Calculations on O loss from WOCl$_4$* to give WCl$_4$* and O* on the Si-terminated (112) facet of tetragonal-phase WSi$_2$ already covered by 12.1 O adatoms per nm² (surface cell area 1.24 nm²) with r2SCAN+rVV10//rev-vdW-DF2 (remark: the same calculation in rev-vdW-DF2 missed its lab check on clean surfaces' barriers; the barrier may be far too high, as the path may not begin at the reactant's lowest pose; the surface itself rearranges; the layer rearranges into a higher form than its reference, and a lower one may exist; may include a further rebuilding of the surface) yield a transition-state energy referenced to the vapour-phase reactant of 0.08 eV.
Calculations on CH3OH adsorbed on Ir(211) precovered with 1.6 (Cp) per nm² (1.82 nm² cell) with optB88-vdW//rev-vdW-DF2 (remark: the same calculation in rev-vdW-DF2 missed its lab check on clean surfaces; the clean surface's cell may differ in width) yield a coverage-induced change in adsorption energy from the clean surface (positive if weaker) of 0.11 eV.
With HSE06 on r2SCAN geometries, we obtain for SiGe (F-43m) with O on 6.25% of the Si sites (1.5×10²¹ cm⁻³) (ordered alloy, periodic array of neutral dopants, at the undoped r2SCAN lattice, site symmetry mm2, no spin-orbit coupling) (remark: not checked against measurements; the host is distorted throughout the cell; another form is close in energy, and other methods may prefer it; one dopant per cell can't show mixed charge states) a number of itinerant carriers in the host bands per dopant of 0.00.
With PBEsol on rescaled r2SCAN geometries, we obtain for S at an interstitial site in hexagonal TaSi$_2$ (tantalum disilicide) (P6$_2$22, No. 180) (S at its most stable position, relative to S$_2$ gas) (remark: not checked against measurements) an energy of solution ΔE$_{sol}$ (ZPE not included) of 4.11 eV and a zero-point-corrected dissolution energy (zero-point term from r²SCAN) of 4.14 eV.
With r2SCAN+rVV10 with HSE06 band edges, we obtain for a substitutional Ag impurity at the Bi site in rhombohedral bismuth(III) selenide (remark: a further charge may be stable; this method missed its lab check) a most positive stable charge of 0.00 e and a minimum stable charge q$_{min}$ of -2 e.
Calculations on a short-circuited CoSi$_2$(001)/Hf$_{0.5}$Zr$_{0.5}$O$_2$(001)/CoSi$_2$(001) capacitor with a ferroelectric Pca2_1 film and Si-terminated electrodes (8 cation planes thick, ordered alloy, fluorite-type CoSi2 strained to fit the film, abrupt single-domain model, polarization counted from cubic fluorite, with 1/2 O removed and 1/2 N added for each outermost cation at its top interface, polarized away from the top interface) with r2SCAN+rVV10 (remark: not checked against measurements) yield an average out-of-plane polar cation–anion displacement in the bulk of 0.29 Å.
Calculations on a substitutional Tc impurity at the Ge site in rutile germania (P4$_2$/mnm, No. 136) (charge +2, spin 1/2, about D2h symmetry, nucleus: Ge with 6 O at 1.85 to 1.99 Å, 3.5 Å from the atom with the most spin, mean of 4 alike) with r2SCAN on HSE06 geometries (remark: the isotropic part lacks core polarization) yield an a$_{iso}$(⁷³Ge) of -4.54 MHz and a b(⁷³Ge) (hyperfine tensor with A∥ = a + 2b) of -0.35 MHz.
With ωB97M-V/SMD//B3LYP-D4, we obtain for the oxidation of the Si–Ge bond in SiGe (modeled by the cluster Si(GeH$_3$)$_3$-GeH$_3$) by H$_2$O$_2$ combined with HCl in aqueous solution (1 mol dm⁻³ preassociated etchant, 3 further water molecules treated explicitly, oxidation in one elementary step) (remark: this method missed its lab check) a Gibbs free energy of association of the separated reactants into the reactant complex at 25 °C of 28.8 kJ/mol and a free energy of the product complex with respect to the isolated reactants at 25 °C of -387.1 kJ/mol.
Calculations on an O vacancy in amorphous In-Ga-Zn oxide (In:Ga:Zn = 2:1:2) (161-atom sample no. 7) with HISS + transition-state theory with r2SCAN prefactors (remark: a learned potential made the glass; not checked against measurements) yield a base-10 logarithm of the defect diffusivity in cm²/s at 100 °C in the +2 charge state of -23.0 and a base-10 logarithm of the defect diffusivity in cm²/s at 200 °C in the +2 charge state of -18.1.
With harmonic transition-state theory on RPBE//rev-vdW-DF2, we obtain for the reaction MoO2Br2* + SiI3* → MoO2Br* + SiBrI3* on Si-terminated hexagonal MoSi2(10-11) (remark: the surface itself rearranges; close to its periodic image, so may depend on the cell's size; further bonds break past the saddle) a log10 of the reverse rate coefficient in s⁻¹ per surface site at 300 °C, for unit coverages of the reacting species of 4.4.
Calculations on an O atom (bonded to 3 Ga; 2.82 Å from the defect) at an O vacancy holding one H (charge +1; as H on metal; the missing O was bonded to 3 Ga; nearest metals Ga at 1.7 Å, Ga at 2.1 Å, Ga at 2.3 Å, Ga at 3.3 Å and Ga at 3.3 Å) in non-crystalline Ga$_2$O$_3$ with r2SCAN (remark: not checked against measurements; a learned potential made the glass; without the cell's charged background, about 0.2 eV higher per unit of positive charge; with the core hole its sign may differ) yield an initial-state O 1s core-level binding energy shift relative to the O average in the defect-free film of -0.25 eV and a change in the atom's initial-state O 1s binding energy on introducing the defect of -0.12 eV.
Calculations on H interstitial defect in a-In-Ga-Sn-Zn-O (In:Ga:Sn:Zn = 2:1:1:2 at.) with HSE06 (relaxed in HSE06) + transition-state theory with r2SCAN prefactors (remark: a learned potential made the glass; the activation energy is too high, to judge by measurements on In-Ga-Zn oxides) yield a std. dev. over samples of the defect's diffusion activation energy, q = +1, 100–400 °C of 0.21 eV.